intermetallic V$_6$PtCd (Pm-3) | DFT-PBEsol | shear modulus (Hill average): 88.24 GPa | Young's modulus (Hill average): 231.1 GPa | elastic constant C11: 366.5 GPa | elastic constant C12: 119.8 GPa | elastic constant C44: 70.33 GPa | Poisson's ratio (Hill average): 0.309